formula & symmetry & theory & reflectance at 450 nm [%] & reflectance at 550 nm [%] & reflectance at 633 nm [%] & reflectance at 650 nm [%] \\
\hline
SrZnSi & C2/m & DFT-r2SCAN & 54 & 51 & 51 & 51 \\
BaRh3P2 & C2/m & DFT-r2SCAN & 46 & 52 & 53 & 53 \\
CaYRu2Si2 & P4mm & DFT-r2SCAN & 38 & 48 & 49 & 49 \\
Hf₂Pd₂Zr & P4/mbm, #127 & DFT-r2SCAN & 51 & 60 & 61 & 61 \\
Sb₄Sc₃Zr & Cmmm, #65 & r2SCAN+rVV10 & 43 & 45 & 44 & 43 \\
AlNi₃Zn₂ & P4/mmm, #123 & DFT-r2SCAN & 40 & 53 & 61 & 61 \\
IrMg₁₃ & C2/m, #12 & DFT-r2SCAN & 77 & 78 & 77 & 77 \\
HfS & P6₃/mmc, #194 & DFT-r2SCAN & 47 & 50 & 53 & 53 \\
Ag₂BaGa₂ & I4/mmm, #139 & DFT-r2SCAN & 56 & 58 & 65 & 66 \\
MgCoNiSn & F-43m & DFT-r2SCAN & 47 & 43 & 48 & 49 \\
AgCaSi₂ & Pnma, #62 & DFT-r2SCAN & 42 & 41 & 41 & 42 \\
TiTa3Ru4 & Pmmm & DFT-r2SCAN & 56 & 51 & 47 & 46 \\
Ag4SbTe & P4/mmm & DFT-r2SCAN & 40 & 36 & 38 & 38 \\
F₁₂K₂ScZn₃ & R3̄m, #166 & DFT-r2SCAN & 2 & 3 & 2 & 2 \\
BiP₂Sc₆Te₃ & C2/m, #12 & DFT-r2SCAN & 33 & 35 & 35 & 35 \\
Ca₅CuZn₄ & P4/mmm, #123 & DFT-r2SCAN & 52 & 48 & 50 & 56 \\
MgNi₂Y₂ & P4/mbm, #127 & DFT-r2SCAN & 60 & 59 & 63 & 64 \\
CuInSSe₂Ti & Cmcm, #63 & DFT-r2SCAN & 37 & 40 & 46 & 47 \\
Ba₂Pt₄Zn₅ & Fmmm, #69 & DFT-r2SCAN & 48 & 55 & 56 & 56 \\
La2ScMg5 & I4/mmm & DFT-r2SCAN & 61 & 64 & 62 & 62 \\
Y6AsP2Se3 & C2/m & DFT-r2SCAN & 24 & 17 & 8 & 8 \\
LaCu2Ga2 & I4/mmm & DFT-r2SCAN & 48 & 55 & 62 & 64 \\
Ge₃NbPt₄Y₂ & P4̄m2, #115 & DFT-r2SCAN & 49 & 47 & 43 & 43 \\
LaYCo & P21/m & DFT-r2SCAN & 52 & 52 & 53 & 54 \\